DFT results

formula & space group & theory & result \\
\hline
TlCuS (thallium copper sulfide) & P4/nmm & DFT (r2SCAN) & calculated energy band gap 0.39 eV \\
LiNb$_{2}$O$_{6}$H & Pmn2$_{1}$ & r2SCAN+rVV10 & formation energy from the elements -2.58 eV/atom \\